Computed values

We ran MACE-MPA-0 (machine-learned potential) on a (110)-oriented surface of TiCo2Al (P4/mmm, tetragonal) (6.2 Å slab) and found that its surface energy is 1.9 J/m2. When a neutral Ge vacancy (site 1 of 3) in Ge3Si5 (Pm) (32-atom cell) is calculated with PW91 (remark: doubtful), the net spin moment of the cell is 0.333 μB and the largest spin moment on one atom is 0.108 μB. We ran DFT-PBEsol on Ba at the Rb position in vacancy-ordered double perovskite rubidium hexachloroplatinate(IV) (1 out of 8) (remark: doubtful) and found that its substitution energy is -2.3 eV. We ran revPBE on a (001)-oriented surface of face-centered cubic platinum (7.9 Å slab) and found that its density of states within about 0.2 eV of the Fermi level is 1.824 states/eV per atom.